Calculations on a single Ir adatom on suspended graphene with a Stone–Wales (55-77) defect with HSE06+rVV10 on r²SCAN+rVV10 geometries (remark: not checked against measurements; the atom heals the defect; the highest hop lies on one face, not in the crossing) yield an E_b for penetration through the sheet, from the landing site of 2.05 eV.
With rev-vdW-DF2 on r²SCAN+rVV10 geometries, we obtain for single Fe atom on free-standing ML 1H-WSe2 with one empty Se column (remark: not checked against measurements; assumes that the spin changes freely; leaving the opening costs more) an E_b for penetration through the sheet, from the landing site of 1.56 eV.
Calculations on single Sb atom on freestanding 1T-ZrS2 monolayer with two S vacancies at nearest sites on opposite faces with RPBE on r²SCAN+rVV10 geometries (remark: not checked against measurements; may not be converged; the empty opening is metastable; leaving the opening costs more) yield an E_b for penetration through the sheet, from the landing site of 1.61 eV.
With RPBE on r²SCAN+rVV10 geometries, we obtain for Zr on free-standing graphene with a 21.8° tilt GB (5-7 defects) (remark: not checked against measurements) an E_b for penetration through the sheet, from the landing site of 4.80 eV.
Calculations on a single Ni atom on unsupported pristine trigonal-prismatic (1H) monolayer MoS2 at 6% equibiaxial tensile strain with r²SCAN+rVV10 (remark: not checked against measurements) yield an E_b for penetration through the sheet, from the landing site of 1.46 eV.
Calculations on one Zn atom on unsupported monolayer h-BN with a hole formed by removing one N and its three neighbours, its 6 rim atoms replaced with O with HSE06+rVV10 on r²SCAN+rVV10 geometries (remark: not checked against measurements) yield an E_b for penetration through the sheet, from the landing site of 1.35 eV.
With RPBE on r²SCAN+rVV10 geometries, we obtain for one Cu atom on defect-free freestanding single-layer 1T-HfS2 (remark: not checked against measurements; may not be converged) an E_b for penetration through the sheet, from the landing site of 2.60 eV.
Calculations on one tin atom on an unsupported, defect-free monolayer of GaSe with r²SCAN+rVV10 (remark: not checked against measurements; may not be converged; assumes that the spin changes freely) yield an E_b for penetration through the sheet, from the landing site of 1.36 eV.
With RPBE on r²SCAN+rVV10 geometries, we obtain for one Pd atom on unsupported monolayer h-BN with a hole formed by removing one N and its three neighbours, its 6 rim atoms replaced with O (remark: not checked against measurements) an E_b for penetration through the sheet, from the landing site of 0.23 eV.
Calculations on one Co atom on defect-free freestanding single-layer 1T-HfS2 with r²SCAN+rVV10 (remark: not checked against measurements) yield an E_b for penetration through the sheet, from the landing site of 2.42 eV.
With HSE06+rVV10 on r²SCAN+rVV10 geometries, we obtain for one Li adatom on free-standing monolayer 1H-MoS2 with three vacant S columns around one ring (remark: not checked against measurements) an E_b for penetration through the sheet, from the landing site of 2.49 eV.
With r²SCAN+rVV10, we obtain for an Rh atom adsorbed on free-standing graphene containing a divacancy with 4 N-for-C substitutions around its edge (remark: not checked against measurements; the atom falls into the opening, which then holds it; leaving the opening costs more) an E_b for penetration through the sheet, from the landing site of 0.00 eV.